Calculated properties

Q: What does LAK give for PtAg3 in Pm-3m?
A: The density of states within about 0.4 eV of the Fermi level is 0.260 states/eV per atom and the energy of mixing from Pt and Ag in the Fm-3m structure is -41.55 meV/atom.